Simulation summary

crystal & functional & remark & ET − ES [kJ/mol] \\
\hline
gaseous NiH(GeH3)Cl2 & PBE0-D3(BJ)//ωB97X-D3(BJ) & spin-contaminated; a species has a lower, rearranged form & 9.9 \\